formula, symmetry, system, functional, remark, result
tetragonal Co2FeScC, No. 123, "Al_Co, 1 out of 12", PBEsol+DMFT, -, largest long-lived d-shell local moment in the paramagnetic state 0.487 μ_B; highest instantaneous on-site magnetic moment of the d electrons 1.763 μ_B
AgNi2GaF8, Cmmm, -, PBEsol+DMFT, -, largest long-lived d-shell local moment in the paramagnetic state 1.944 μ_B; highest instantaneous on-site magnetic moment of the d electrons 1.958 μ_B
rhombohedral Ni3C, -, "O_C, 1 out of 8", PBEsol+DMFT, -, largest long-lived d-shell local moment in the paramagnetic state 0.112 μ_B; highest instantaneous on-site magnetic moment of the d electrons 1.059 μ_B
cubic Fe5Si3, No. 229, "Mn_Fe (next to 8 Fe), 20% Mn doping", PBEsol+DMFT, -, largest long-lived d-shell local moment in the paramagnetic state 2.631 μ_B; highest instantaneous on-site magnetic moment of the d electrons 2.978 μ_B
trigonal SnVMo2S8, No. 156, "Vac_Mo^{×} (site 1 of 2), simulation box of 36 atoms", PBEsol+DMFT, -, largest long-lived d-shell local moment in the paramagnetic state 0.570 μ_B; highest instantaneous on-site magnetic moment of the d electrons 1.835 μ_B
TaTiO4, -, "(010) surface slab, approximately 11 Å thick, indexed in the ordered unit cell, with Se on the outermost O sites", PBEsol+DMFT, -, largest long-lived d-shell local moment in the paramagnetic state 0.915 μ_B; highest instantaneous on-site magnetic moment of the d electrons 1.395 μ_B
tetragonal Pt2MnZr, No. 123, -, PBEsol+DMFT, -, largest long-lived d-shell local moment in the paramagnetic state 3.173 μ_B; highest instantaneous on-site magnetic moment of the d electrons 3.416 μ_B
tetragonal AlFe2B2, No. 127, "(100) surface, 8.3 Å thin film", PBEsol+DMFT, -, largest long-lived d-shell local moment in the paramagnetic state 0.947 μ_B; highest instantaneous on-site magnetic moment of the d electrons 1.868 μ_B; m*/m_band 2.297
tetragonal Rh2TbB2C, No. 139, "(100) surface, 3.8 Å thin film", PBEsol+DMFT, -, largest long-lived d-shell local moment in the paramagnetic state 0.046 μ_B; highest instantaneous on-site magnetic moment of the d electrons 1.192 μ_B; m*/m_band 1.061
Ti2NiP, P21/m, -, PBEsol+DMFT, -, largest long-lived d-shell local moment in the paramagnetic state 0.138 μ_B; highest instantaneous on-site magnetic moment of the d electrons 1.629 μ_B; m*/m_band 1.202
Na2PbMnCl6, R3, "neutral Na vacancy (site 1 of 2), 30-atom cell", PBEsol+DMFT, -, largest long-lived d-shell local moment in the paramagnetic state 4.875 μ_B; highest instantaneous on-site magnetic moment of the d electrons 4.888 μ_B
tetragonal VN, No. 109, "Ni_V, 1 out of 18", PBEsol+DMFT, -, largest long-lived d-shell local moment in the paramagnetic state 0.188 μ_B; highest instantaneous on-site magnetic moment of the d electrons 1.678 μ_B
ilmenite NiTiO3, R-3, "Bi substituting for Ti, 25% Bi", PBEsol+DMFT, not the ground state, largest long-lived d-shell local moment in the paramagnetic state 1.844 μ_B; highest instantaneous on-site magnetic moment of the d electrons 1.893 μ_B
cubic AlV4Se8, No. 216, "Se_i^{×}, simulation box of 26 atoms", PBEsol+DMFT, -, largest long-lived d-shell local moment in the paramagnetic state 1.662 μ_B; highest instantaneous on-site magnetic moment of the d electrons 2.334 μ_B
monoclinic NbScO4, No. 15, "(010) surface, 10.5 Å thin film", PBEsol+DMFT, -, largest long-lived d-shell local moment in the paramagnetic state 0.041 μ_B; highest instantaneous on-site magnetic moment of the d electrons 1.382 μ_B
tetragonal Nb5Ta2, No. 139, "(110) surface, 6.9 Å thin film", PBEsol+DMFT, -, largest long-lived d-shell local moment in the paramagnetic state 0.162 μ_B; highest instantaneous on-site magnetic moment of the d electrons 1.792 μ_B; m*/m_band 1.098
monoclinic AgNiSe3, No. 12, "(010) surface, 11.6 Å thin film", PBEsol+DMFT, -, largest long-lived d-shell local moment in the paramagnetic state 0.393 μ_B; highest instantaneous on-site magnetic moment of the d electrons 1.085 μ_B; m*/m_band 1.392
cubic MnCrVSi, No. 216, "(110) surface, 4.0 Å thin film", PBEsol+DMFT, -, largest long-lived d-shell local moment in the paramagnetic state 1.950 μ_B; highest instantaneous on-site magnetic moment of the d electrons 2.766 μ_B
Sc4Co6InGa, P-3m1, -, PBEsol+DMFT, -, largest long-lived d-shell local moment in the paramagnetic state 0.341 μ_B; highest instantaneous on-site magnetic moment of the d electrons 1.466 μ_B; m*/m_band 1.530
B11 AuTi, -, "Co_Ti, 1 out of 16", PBEsol+DMFT, -, largest long-lived d-shell local moment in the paramagnetic state 0.901 μ_B; highest instantaneous on-site magnetic moment of the d electrons 1.668 μ_B
orthorhombic NbTiZrScC4, No. 74, -, PBEsol+DMFT, -, largest long-lived d-shell local moment in the paramagnetic state 0.000 μ_B; highest instantaneous on-site magnetic moment of the d electrons 1.640 μ_B; m*/m_band 1.022
orthorhombic Pt4Co2Mn3Fe, No. 38, -, PBEsol+DMFT, not the ground state, largest long-lived d-shell local moment in the paramagnetic state 3.813 μ_B; highest instantaneous on-site magnetic moment of the d electrons 3.934 μ_B
rhombohedral CoFe3Nb2, No. 166, -, PBEsol+DMFT, -, largest long-lived d-shell local moment in the paramagnetic state 0.891 μ_B; highest instantaneous on-site magnetic moment of the d electrons 2.034 μ_B
rhombohedral AgCo, No. 166, "Zn_Co, 1 out of 16", PBEsol+DMFT, -, largest long-lived d-shell local moment in the paramagnetic state 1.475 μ_B; highest instantaneous on-site magnetic moment of the d electrons 1.803 μ_B
tetragonal NbY4N5, No. 79, -, PBEsol+DMFT, -, largest long-lived d-shell local moment in the paramagnetic state 0.139 μ_B; highest instantaneous on-site magnetic moment of the d electrons 1.580 μ_B; m*/m_band 1.079
Y2CoNiB2N2, P-4m2, "Cd substituting for Co, 1 in 4", PBEsol+DMFT, -, largest long-lived d-shell local moment in the paramagnetic state 0.190 μ_B; highest instantaneous on-site magnetic moment of the d electrons 1.451 μ_B
orthorhombic SnZnMnSe4, No. 74, "Sn_Se^{×} (next to 2 Mn, 1 Sn and 1 Zn), simulation box of 28 atoms", PBEsol+DMFT, -, largest long-lived d-shell local moment in the paramagnetic state 4.441 μ_B; highest instantaneous on-site magnetic moment of the d electrons 4.488 μ_B
cubic NiTmSb, No. 216, "Sb_Ni^{×}, simulation box of 24 atoms", PBEsol+DMFT, -, largest long-lived d-shell local moment in the paramagnetic state 0.032 μ_B; highest instantaneous on-site magnetic moment of the d electrons 0.945 μ_B
cubic GaFe4Sc, No. 216, "Hf_Sc, 1 out of 4", PBEsol+DMFT, -, largest long-lived d-shell local moment in the paramagnetic state 1.444 μ_B; highest instantaneous on-site magnetic moment of the d electrons 2.200 μ_B
trigonal Al3Pt2, No. 164, "Co_Al (6-fold site), 1 out of 18", PBEsol+DMFT, -, largest long-lived d-shell local moment in the paramagnetic state 1.973 μ_B; highest instantaneous on-site magnetic moment of the d electrons 2.096 μ_B
hexagonal SnFe3Ta2, No. 194, -, PBEsol+DMFT, -, largest long-lived d-shell local moment in the paramagnetic state 1.251 μ_B; highest instantaneous on-site magnetic moment of the d electrons 2.099 μ_B
tetragonal Mn2PtNi5La4Si8, No. 121, -, PBEsol+DMFT, -, largest long-lived d-shell local moment in the paramagnetic state 2.831 μ_B; highest instantaneous on-site magnetic moment of the d electrons 3.174 μ_B